First-principles data

According to r2SCAN, the (10-10) surface of trigonal Fe2Co3Ge (space group P-3m1) (top layer CoGe, then FeCo and, on the other side, top layer FeCo, then FeCo) has a mean surface energy of 2.43 J/m² and a mean tensile surface stress averaged over directions of 3.0 N/m.
At the r2SCAN level, the (10-10) surface of hexagonal SrAlSi (space group P-6m2) (top layer Sr, then Si) shows a work function of 1.7 eV.
According to r2SCAN with HSE06 band edges, a Na-site vacancy (VNa) in monoclinic Na2Cu4S3 (space group C2/m) (site 4i at 0.31 0 0.16) has a transition level above valence band (0/-1) of 0.03 eV and a transition level below conduction band (0/-1) of 0.74 eV.
According to HSE06, a Sb-for-Te substitution (SbTe) in monoclinic BaWTeO5F2 (space group P2_1/c) has a transition level above valence band (+1/-1) of 2.24 eV and a transition level below conduction band (+1/-1) of 2.29 eV.
According to r2SCAN, the (0001) surface of trigonal CaBi2O6 (space group P-31m) (top layer half a layer of Ca, then 3 O, from the bulk band edges) has an electron affinity of 4.8 eV.
According to r2SCAN, the (11-22) surface of trigonal BaPtTeO6 (space group P312) (top layer O, then 2 O) has a tensile surface stress averaged over directions of 0.1 N/m.
According to r2SCAN+U, the (100) surface of SrFe(AsO4)2 (space group C2/m) (ending in O over O and As) has an outer atoms move out from slab middle (O) of 0.62 Å.
According to r2SCAN, the (101) surface of alpha-Co3Sn2 (top layer Sn, then Co2Sn) has a work function of 4.5 eV.